{"formula": "the reaction SiH3SiH2SiH2* → SiH3SiH2* + SiH2* on Co/Si-terminated CoSi2(110)", "xc": "rev-vdW-DF2", "remark": "the barrier may be far too high, as the path may not begin at the reactant's lowest pose", "Si–Si separation in the transition state of the bond undergoing scission [angstrom]": 3.37, "magnitude of the imaginary frequency at the transition state in the rigid-slab approximation [cm-1]": 57, "net Bader charge of the adsorbate at the transition state [e]": 0.27, "ZPVE correction to the forward barrier height [eV]": 0.09}
{"formula": "fragmentation of surface-bound SiH₃SiH into SiH₃ and SiH adsorbates on NiSi(010) (Ni and Si in the terminating layer, unit cell edges b < a < c)", "xc": "rev-vdW-DF2", "remark": "the saddle has no imaginary mode on a rigid slab; the saddle is mainly another motion than the bond's breaking", "Si–Si separation in the transition state of the bond undergoing scission [angstrom]": 2.40, "net Bader charge of the adsorbate at the transition state [e]": 0.04, "ZPVE correction to the forward barrier height [eV]": -0.02}